Zn₄GaSn [Pmmm] by DFT-PBEsol → electronic density of states near the Fermi level (within about 0.2 eV) 0.327 states/eV per atom, isotropically averaged Drude plasma energy 10.35 eV, orientationally averaged ρλ figure of merit 6.758 10⁻¹⁶ Ω m²
YAlSi [P4/nmm] by N12 → electronic density of states near the Fermi level (within about 0.2 eV) 0.479 states/eV per atom
PtIn₂ [I4/mcm], cell parameters taken from RhIn₂ by vdW-DF-cx (remark: doubtful) → electronic density of states near the Fermi level (within about 0.2 eV) 0.479 states/eV per atom
BaRhGeSi₂ [I4mm] by AM05 → electronic density of states near the Fermi level (within about 0.2 eV) 0.389 states/eV per atom
CrSi2-type tantalum digermanide, at 20 GPa by TM → electronic density of states near the Fermi level (within about 0.2 eV) 0.360 states/eV per atom
VNi [P4/mmm] by DFT-PBEsol → electronic density of states near the Fermi level (within about 0.2 eV) 0.924 states/eV per atom, Fermi-surface average of vF 3.687 10⁵ m/s
Mg₂LaZn₂ [I4/mmm], -1% biaxial strain parallel to (110) by DFT-r2SCAN → electronic density of states near the Fermi level (within about 0.2 eV) 0.790 states/eV per atom, energy difference ΔE with respect to the unstrained lattice 1.461 meV/atom, direction-averaged in-plane stress σip (positive for tension) -1.023 GPa
In₃AsSb₂ [P3m1] by r2SCAN+SOC → electronic density of states near the Fermi level (within about 0.2 eV) 0.023 states/eV per atom
Au₃Cu₅ [Cmmm], at 12 GPa by WC → electronic density of states near the Fermi level (within about 0.2 eV) 0.277 states/eV per atom
CaInGe [P3m1] by DFT-HSE06 → electronic density of states near the Fermi level (within about 0.2 eV) 0.316 states/eV per atom, Fermi-surface average of vF 7.105 10⁵ m/s
MgCu₂B₂ [I4/mmm] by r2SCAN+rVV10 → electronic density of states near the Fermi level (within about 0.2 eV) 0.325 states/eV per atom
HfTi₂Zn₃ [P3̄m1] by r2SCAN+D3(BJ) → electronic density of states near the Fermi level (within about 0.2 eV) 0.346 states/eV per atom
Ti₆ZnSi [Pm3̄] by DFT-HSE06 → electronic density of states near the Fermi level (within about 0.2 eV) 0.739 states/eV per atom, VRH shear modulus G 73.01 GPa, VRH-averaged elastic modulus E 184.5 GPa, elastic stiffness c11 224.3 GPa, elastic stiffness c12 83.22 GPa, elastic stiffness c44 74.70 GPa
SrLaZnIn [F4̄3m], cell parameters taken from CaLaZnIn by DFT-HSE06 → electronic density of states near the Fermi level (within about 0.2 eV) 0.477 states/eV per atom, Fermi-surface average of vF 4.459 10⁵ m/s
2H-silver by BLYP → electronic density of states near the Fermi level (within about 0.2 eV) 0.284 states/eV per atom, Fermi-surface average of vF 14.08 10⁵ m/s
W3Mo5 [P4mm] by DFT-r2SCAN (remark: doubtful) → electronic density of states near the Fermi level (within about 0.2 eV) 0.448 states/eV per atom